{"compound": "gaseous W(CO)5(PMe3)", "system": "name: pentacarbonyl(trimethylphosphine)tungsten", "method": "binary-encounter-Bethe (BEB) theory on Hartree-Fock orbitals with an ωB97M-V threshold", "remark": "not checked against measurements", "peak total electron-impact ionization cross section [Å²]": 29.9, "electron energy at the peak of the ionization cross section [eV]": 82}
{"compound": "gaseous SnCl2(OEt)", "system": "name: dichloro(ethoxo)tin", "method": "binary-encounter-Bethe (BEB) theory on G0W0 levels//ωB97X-D3(BJ)", "remark": "this method missed its lab check", "peak total electron-impact ionization cross section [Å²]": 18.1}
{"compound": "gaseous GeH2Br", "system": "name: bromogermyl radical", "method": "binary-encounter-Bethe (BEB) theory on G0W0 levels//ωB97X-D3(BJ)", "remark": "this method missed its lab check", "peak total electron-impact ionization cross section [Å²]": 9.08}
{"compound": "gaseous AlF3(NHMe2)", "system": "name: (dimethylamine)trifluoroaluminium", "method": "binary-encounter-Bethe (BEB) theory on G0W0 levels//ωB97X-D3(BJ)", "remark": "this method missed its lab check", "peak total electron-impact ionization cross section [Å²]": 13.4}
{"compound": "gaseous PMe2(tBu)", "system": "name: (tert-butyl)dimethylphosphine", "method": "binary-encounter-Bethe (BEB) theory on G0W0 levels//ωB97X-D3(BJ)", "remark": "this method missed its lab check", "peak total electron-impact ionization cross section [Å²]": 22.5}
{"compound": "gaseous HCOOMe", "system": "name: methyl formate", "method": "binary-encounter-Bethe (BEB) theory on G0W0 levels//ωB97X-D3(BJ)", "remark": "this method missed its lab check", "peak total electron-impact ionization cross section [Å²]": 8.03}
{"compound": "gaseous CFCl2I", "system": "name: dichlorofluoroiodomethane", "method": "binary-encounter-Bethe (BEB) theory on Hartree-Fock orbitals with an ωB97M-V threshold", "remark": "this method missed its lab check", "peak total electron-impact ionization cross section [Å²]": 12.9}
{"compound": "gaseous Si(NEt2)2", "system": "name: bis(diethylamido)silicon", "method": "binary-encounter-Bethe (BEB) theory on G0W0 levels//ωB97X-D3(BJ)", "remark": "this method missed its lab check", "peak total electron-impact ionization cross section [Å²]": 32.5}